First-principles data

TlSr2TaO6 (P21/c, #14) | r2SCAN | average Bader volume per Tl atom: 15.0 Å^3 | average Bader volume per Sr atom: 16.3 Å^3 | average Bader volume per Ta atom: 8.9 Å^3 | average Bader volume per O atom: 13.9 Å^3
TlO(OH) (Pmn21, #31) | r2SCAN | average Bader volume per Tl atom: 16.0 Å^3 | average Bader volume per O atom: 13.9 Å^3 | average Bader volume per H atom: 1.4 Å^3
HfNb4Ir5 (P4/mmm, #123) | r2SCAN | average Bader volume per Hf atom: 12.0 Å^3 | average Bader volume per Nb atom: 12.8 Å^3 | average Bader volume per Ir atom: 19.6 Å^3
RhGaGe (Ima2, #46) | r2SCAN | average Bader volume per Rh atom: 17.0 Å^3 | average Bader volume per Ga atom: 13.8 Å^3 | average Bader volume per Ge atom: 16.1 Å^3